Simulation summary

Compound & Space group & Case & Method & Remark & Result \\
\hline
Ir(111)-(2×2)-O (θ = 1/4, fcc sites) & - & C atom (bonded to H, 2 C and Co; one of 5 alike) of intact adsorbed CoCp(CO)2, areal coverage of 0.98 per square nanometer & PBEsol ΔSCF on r2SCAN+rVV10 geometries & not checked against measurements; at best metastable, as a reacted form is lower; a bond of the surface opens & core-level C 1s binding-energy shift (relative to C bonded to H, 2 C and Co in gaseous CoCp(CO)2, after adding the adsorbate-free surface's work function) -1.18 eV \\
aqueous Ge-Si scission with the HF/H₃O⁺ pair as the etchant (GeH(OH)₂-SiH₃ cluster for SiGe) & - & 3 additional explicit water molecules, 1 M preassociated etchant, associative pathway & r2SCAN-D4/SMD//B3LYP-D4 & this method missed its lab check; ωB97M-V's barriers for Ge and SiGe are far above those from measured etch rates & Gibbs free energy barrier at 25 °C (largest rise from the reactants or any preceding minimum, including off-path minima) 161.1 kJ mol⁻¹; log10 of the Eyring rate constant per bond (s⁻¹) at 25 °C and 1 M preassociated etchant -15.4 \\
amorphous In-Ga-Zn oxide (In:Ga:Zn = 5:1:6) & - & Zn atom (bonded to 4 O; 2.97 Å from the defect) at an O vacancy (charge +2; the missing O was bonded to 1 In and 2 Zn; nearest metals In at 2.2 Å, Zn at 2.7 Å, Zn at 2.8 Å, Zn at 2.8 Å and Zn at 3.0 Å) & LAK on r2SCAN geometries & such values missed their lab check; a learned potential made the glass; includes a lasting rearrangement of the glass & nuclear quadrupole coupling constant C_Q of ⁶⁷Zn 21.4 MHz \\
single Al adatom at a B-type step on Al(111) with Mn in every other edge site & - & - & transition-state theory on PBEsol & the same calculation in r2SCAN+rVV10 missed its lab check on barriers; the added element's arrangement is assumed; only a scale, as the barrier is under 3 kT & single-path rate of adatom descent at the step via atomic exchange at 25 °C 8.7e+11 s⁻¹; single-path rate of adatom descent at the step via atomic exchange at 100 °C 8.8e+11 s⁻¹; single-path rate of adatom descent at the step via atomic exchange at 250 °C 8.9e+11 s⁻¹; single-path rate of adatom descent at the step via atomic exchange at 400 °C 8.9e+11 s⁻¹ \\
an O vacancy near the interface of HfO2/SiO2 on Si(001) (model 2) & - & 3.1 Å into the amorphous HfO2 from interface 3, the second interface of SiO2 with HfO2, at a site bonded to 3 Hf & DFT-HSE06 & one site in one model; a nearby site is lower; a lower state of another sort isn't counted; includes a wider rearrangement of the stack; not converged with the cell's size; a lower structure may be missing; this method missed its lab check; includes rebonding & mass-weighted distortion ΔQ (+2/+1) 38.6 amu^½ Å \\
Si(100)-(2×1), with one Cl on each dimer atom & - & etch step (*Si)2SnCl2 + Cl(g) → (*Si)SnCl3 + *Si• (Cl• breaking the Sn-Si back bond, from the Sn side; once the site has reacted with 1 Cl2; Sn in place of the reacting Si atom), 1.18 nm² cell & HSE06-D3(BJ)//r2SCAN+rVV10 & this method missed its lab check on barriers; a structure isn't fully relaxed; includes the strain of a crowded layer; its electronic state is in doubt; semilocal DFT tends to lower or remove radicals' barriers & energy barrier from the adsorbed state 0.14 eV; energy barrier for the back reaction 1.47 eV; maximum energy climb along the reaction path, from any state to a later one 0.14 eV \\
monoclinic ZrO₂ & - & Ga-Ta pair (Ga_{Zr}–Ta_{Zr}), charge +1, spin 1/2, about C1 symmetry, nucleus: Ta with 7 O at 1.95 to 2.26 Å, part of the defect, 4.1 Å from the atom with the most spin & DFT-HSE06 & transition-metal guests' couplings missed their lab check; a lower, rearranged state exists; the PAW potential made test molecules' isotropic parts too large; the isotropic part lacks core polarization; in a test radical the isotropic part was over 25% off the all-electron value & ¹⁸¹Ta principal hyperfine constant of smallest magnitude 0.45 MHz; ¹⁸¹Ta principal hyperfine constant of second-largest magnitude 0.59 MHz; tantalum-181 principal hyperfine parameter of greatest magnitude 1.29 MHz \\
wurtzite BeO & P6₃mc & interstitial F atom (Fᵢ), most stable configuration on the diffusion path & DFT-HSE06 & a rival form or path lies close; not checked against measurements & relaxation volume ΔV_rel of the +1 charge state, Fermi energy at the valence band edge 12.6 Å3; Ω_rel for q = +1 with EF at the conduction-band minimum 20.6 Å3 \\
bare (11̄02) surface of α-Al₂O₃ & - & ordered monolayer of the thiol C10H5F17S (R-SH → RS* + H*, R = 1H,1H,2H,2H-perfluorodecyl, H* on a surface anion), molecular coverage 2.74 nm⁻², 2 per periodic cell & rev-vdW-DF2 & this kind of calculation missed its lab check & film thickness from the topmost atom of the uncoated substrate to the topmost atom of the monolayer, ignoring hydrogen 11.1 Å \\
gaseous CoCl2 & - & name: cobalt dichloride & G0W0@ωB97X-D3(BJ)//ωB97X-D3(BJ) & not checked against measurements & electron binding energy of occupied level 7, numbered downward from the highest with degenerate levels taken together 12.8 eV; electron binding energy of occupied level 8, numbered downward from the highest with degenerate levels taken together 13.0 eV; electron binding energy of occupied level 9, numbered downward from the highest with degenerate levels taken together 14.8 eV; electron binding energy of occupied level 10, numbered downward from the highest with degenerate levels taken together 14.9 eV; electron binding energy of occupied level 11, numbered downward from the highest with degenerate levels taken together 15.8 eV; electron binding energy of occupied level 12, numbered downward from the highest with degenerate levels taken together 15.9 eV \\
reaction Co(iPr-amd)2* → Co(CH3CH(CH3)NC(CH3)NC(CH3)CH3)(iPr-amd)* + H* on Co/Si-terminated CoSi(100) precovered with 1.9 N(CH3)2 per nm² & - & 1.56 nm² cell, iPr-amd: N,N'-diisopropylacetamidinate & r2SCAN+rVV10//rev-vdW-DF2 & the same calculation in rev-vdW-DF2 missed its lab check on clean surfaces' barriers; the energy of spin polarization is rev-vdW-DF2's; close to its periodic image, so may depend on the cell's size; the barrier may be far too high, as the path may not begin at the reactant's lowest pose; the slab's lower magnetic state isn't used; may be off by tenths of an eV, from the treatment of spin; may be bound too weakly, as this method favours another spin & activation barrier relative to the adsorbed reactant 1.96 eV \\
the gas-phase protolysis Ni(CH2CHCH2)Cp + CH3SH → Ni(CH2CHCH2)(CH3S) + CpH & - & - & ωB97X-D3(BJ) & - & reaction entropy change ΔS at 298 K and a pressure of 1 bar 5.2 J/(mol K); reaction zero-point energy change ΔE_ZPE 4.3 kJ mol⁻¹ \\
gaseous CF2=C=CF2 & - & name: tetrafluoroallene & G0W0@ωB97X-D3(BJ)//ωB97X-D3(BJ) & - & electron binding energy of occupied level 1, numbered downward from the highest with degenerate levels taken together 11.2 eV; electron binding energy of occupied level 2, numbered downward from the highest with degenerate levels taken together 16.2 eV; electron binding energy of occupied level 3, numbered downward from the highest with degenerate levels taken together 16.6 eV; electron binding energy of occupied level 4, numbered downward from the highest with degenerate levels taken together 17.2 eV; electron binding energy of occupied level 5, numbered downward from the highest with degenerate levels taken together 18.8 eV \\
bare AlN (112̄0) surface & - & neutral As atom on N's site, slab area 1.07 nm² per cell & r2SCAN+rVV10 & its k-points omit Γ, so the gap may be too wide & highest occupied level of the slab (with As in the fifth atomic layer, relative to vacuum) -5.44 eV; lowest unoccupied level of the slab (with As in the fifth atomic layer, relative to vacuum) -2.09 eV \\
wurtzite GaN & P63mc & Mn on Ga's site next to interstitial F, charge +2, spin 1/2, about Cs symmetry, nucleus: Mn with 4 N at 1.56 to 1.90 Å, part of the defect and with the most spin & DFT-HSE06 & transition-metal guests' couplings missed their lab check; may be spin-contaminated; the orbital term is left out, and may be large & ⁵⁵Mn isotropic hyperfine coupling constant -47.1 MHz; axial hyperfine constant b(⁵⁵Mn) (A∥ = A_iso + 2b) -93.1 MHz \\
CdTe (cadmium telluride) & - & Ag-P pair (Ag_{Cd}–P_{Te}), charge +2, Cs symmetry, local vibrational mode: the 3rd highest of 4 & DFT-r2SCAN & the structure may be metastable in r2SCAN & harmonic wavenumber ν̃ 252 1/cm; harmonic frequency calculated in the 64-atom host supercell with one k-point 251 1/cm \\